Computed values

crystal	symmetry	functional	result
ScZr9In2	P4/mmm, #123	DFT-r2SCAN	permittivity at 633 nm (ε1) -6.2; permittivity at 633 nm (ε2) 22
CsBaMnO4	Pnma, #62	r2SCAN+U	theoretical least direct gap 2.13 eV
LaMg7Al5	Imm2, #44	DFT-r2SCAN	electrons per atom (filled shells, La 5d) 2.8; band centre from the Fermi level (filled shells, La 5d) -1.85 eV; electrons per atom (filled shells, La 4f) 0.2; band centre from the Fermi level (filled shells, La 4f) -0.95 eV; electrons per atom (filled shells, Al 3p) 2.9; band centre from the Fermi level (filled shells, Al 3p) -3.14 eV
Sr2NiCu3Ge4	P-4m2, #115	DFT-r2SCAN	shear modulus 39.8 GPa; Young's modulus 103 GPa; Poisson ratio 0.29; density 6.54 g/cm³; hydrostatic bulk modulus 82.2 GPa; universal anisotropy index 0.14